First-principles data

Compound, Symmetry, Case, Functional, Formation energy with Fermi level at valence band top (charge +2) [eV], Formation energy with Fermi level at valence band top (charge 0) [eV], Formation energy with Fermi level at valence band top (charge -1) [eV], Formation energy with Fermi level at valence band top (charge -2) [eV], Formation energy with Fermi level at valence band top (charge -3) [eV], Formation energy with Fermi level at valence band top (charge -4) [eV]
AgCuAl₂Te₄, No. 82, "Al_Cu, in the growth that favours it most", r²SCAN+rVV10 with HSE06 band edges, -0.31, 2.01, 4.29, 6.16, 8.60, 11.09